Computed values

r2SCAN+U predicts that Na<sub>3</sub>FeO<sub>4</sub> in I-42m has a net magnetic moment of 0.00 μB/atom.
HSE gives Zr₂TiI₆ in P2₁/m a theoretical least direct gap of 0.89 eV.
r2SCAN+U predicts that Li<sub>3</sub>Fe<sub>2</sub>CrO<sub>6</sub> in C2/m has a volume of 9.0 Å³/atom.
GGA-PBE predicts that Cs<sub>2</sub>SrCaBi<sub>2</sub> in Pccm has a formation energy of -0.73 eV/atom.
Experiment gives PdBi2 (I4/mmm) a density of 11.87 g/cm³ (β, X-ray density). r²SCAN predicts that β-PdBi<sub>2</sub> has a density of 11.50 g/cm³, a cohesive energy of 3.04 eV/atom and a states at Fermi level of 0.43 per eV per atom.
r2SCAN+rVV10 predicts that LiBiCu<sub>2</sub>O<sub>4</sub> in P4/mmm has a formation energy of -1.07 eV/atom.
r²SCAN predicts that LuHgF<sub>3</sub> in Pm-3m has a volume of 16.7 Å³/atom.
r²SCAN predicts that LiNiSnO4 in Imma has a formation energy of -1.65 eV/atom.
HSEsol predicts that Cu<sub>2</sub>SiS<sub>3</sub> in Cmc2<sub>1</sub> has a net magnetic moment of 0.00 μB/atom.
r2SCAN+rVV10 predicts that YC<sub>6</sub>Te in P3m1 has a net magnetic moment of 0.00 μB/atom.
As measured, BaMnO3 (β, hexagonal, P63/mmc) has a density of 6.07 g/cm³ (pycnometry). GGA-PBE gives 2H-BaMnO3 in P63/mmc a density of 5.78 g/cm³, an energy above competing phases of -36 meV/atom and a cohesive energy of 5.34 eV/atom.
r²SCAN predicts that Mg<sub>2</sub>PdPtTe<sub>2</sub> in P-4m2 has a density of 7.82 g/cm³, a cohesive energy of 3.69 eV/atom and a states at Fermi level of 0.09 per eV per atom.
r²SCAN gives ScNiSi in P4/nmm (nonmagnetic calculation) a formation energy of -0.82 eV/atom.
r2SCAN+D4 gives HfMoO4(TeO3) in P21/m a volume of 17.3 Å³/atom.
r²SCAN predicts that Y2NiPt in Pmc21 has a volume of 21.2 Å³/atom.
PET-MAD, in a cluster expansion on structures that the potential relaxed and DFT didn't predicts that Y2AlSi2 in Immm (pair: Al Si) (remark: or higher) has a disordering temperature by a learned potential's cluster expansion of 4000 K and a temperature of full disorder by a learned potential's cluster expansion of 4000 K.